At the HSE06, of the electrons alone, at long wavelengths level, CsTl2BiF6 (Pmmm) shows a birefringence of 0.051 and a refractive index of 1.729.
At the r2SCAN level, Be4B (P-3m1) shows a formation energy of 0.31 eV per atom. Measurements on Be4B (P4/nmm) find a formation enthalpy of -18.8 kcal/mol, or -0.163 eV/atom (298 K).